Simulation summary

compound, symmetry, system, method, remark, result
Cs2AuPbF6, Fm-3m, -, DFT (PBEsol), -, ΔEf -2.04 eV/atom
Sr2SSe, P4/mmm, -2.25% biaxial strain in the (110) plane, DFT (r2SCAN), -, mean atomic volume 28.2 Å³/atom
MgScPtCu, F-43m, -, optPBE-vdW, -, electronic DOS in a window of about ±0.2 eV centered on the Fermi energy 0.626 states/eV per atom; mean Fermi velocity ⟨vF⟩ 5.728 10⁵ m/s
CsAgMgTe2, I-4m2, +3% [100] uniaxial strain, PBEsol+D3, -, strain energy 4.106 meV/atom; uniaxial stress σ (positive in tension) 1.343 GPa
Sr2Ag2PAs, P-6m2, P = 4 GPa, TM, -, "calculated direct gap Eg,dir 0.325 eV"
TaRuFe4, F-43m, -, DFT (r2SCAN), doubtful, ΔEf -0.06 eV/atom
Y2MoO6, I-42m, lattice parameters set to Lu2MoO6 values, vdW-DF-cx, -, "calculated direct gap Eg,dir 3.877 eV"
Ti2VMoN2, Imm2, -1% uniaxial strain along [001], MACE-MPA-0 (machine-learned potential), -, lowest zone-centre optic mode frequency (negative when imaginary) 139.9 cm⁻¹
SrRu2GeAs, I4mm, -, SCAN, -, electronic DOS in a window of about ±0.2 eV centered on the Fermi energy 0.493 states/eV per atom
LaTi2Ir2, I4/mmm, -, MS2, -, ΔEf -0.71 eV/atom
ScSb, P6_3/mmc, P = 2 GPa, r2SCAN+rVV10, -, electronic DOS in a window of about ±0.2 eV centered on the Fermi energy 0.191 states/eV per atom; mean Fermi velocity ⟨vF⟩ 5.147 10⁵ m/s
V3S2, I4/mmm, P = 6 GPa, HSE06+D3(BJ), -, mean atomic volume 12.2 Å³/atom
YScZnAg, F-43m, -, vdW-DF3-opt1, -, ΔEf -0.35 eV/atom
SrThBr6, R-3, -, DFT (PBEsol), -, mean atomic volume 36.6 Å³/atom
Cd5ZnSe2Te4, P3m1, -, Stillinger-Weber (force field), -, elastic stiffness constant C44 20.22 GPa; ν (Hill average) 0.294; longitudinal wave speed cL in a polycrystal 3.667 km s⁻¹; shear sound speed (polycrystalline) 1.981 km s⁻¹; θD from elastic constants 209.9 K
Rb4Pd2SeS3, Cm, -, MACE-MPA-0 (machine-learned potential), -, shear sound speed (polycrystalline) 1.732 km s⁻¹; θD from elastic constants 189.6 K
Hf2MoAu, Fm-3m, -, MACE-MPA-0 (machine-learned potential), -, longitudinal wave speed cL in a polycrystal 4.295 km s⁻¹; shear sound speed (polycrystalline) 2.217 km s⁻¹; θD from elastic constants 280.0 K
MnRu3Ga2, P-3m1, -, DFT (r2SCAN), -, lowest zone-centre optic mode frequency (negative when imaginary) 146.3 cm⁻¹
CsK2Br3, P-3m1, -, SevenNet-l3i5 (machine-learned potential), -, ΔEf -1.86 eV/atom
Mo2CuAl9, P312, -, DFT (PBEsol), doubtful, ρ(300 K) 199.0 μΩ-cm
CuAlTe2, Pm, P = 1 GPa, PET-OMAD-S+D3(BJ) (machine-learned potential), doubtful; without LO-TO splitting, top zone-centre optical mode 364 cm⁻¹
Nb3ZnPt4, I4/mmm, -, r2SCAN+SOC, -, electronic DOS in a window of about ±0.4 eV centered on the Fermi energy 0.641 states/eV per atom; enthalpy of mixing ΔH_mix from the P4/mmm end members NbPt and ZnPt 125.7 meV/atom
RbKPtH2, R3m, -, DFT-LDA, -, me* 0.65 m₀
Pt3MgO6, Cmmm, -, DFT (r2SCAN), -, lowest zone-centre optic mode frequency (negative when imaginary) 131.8 cm⁻¹; directionally averaged lattice thermal conductivity κL at 300 K 31.59 W/m·K; average κL at 300 K (isotopically pure) 32.05 W/m·K